Computed values

α-cristobalite SiO2(101) surface with 4.9 single silanol groups per nm², band of the antisymmetric C-H stretch of CH3 bonded to Si (4 modes per cell) at the reacting site after the step O-H* + SiMe3(OEt) → O-SiMe2(OEt)* + CH4, 1.6 nm² cell / r2SCAN+rVV10 (remark: not checked against measurements; the product may have lower forms) / out-of-plane IR intensity per cell 5.8 km/mol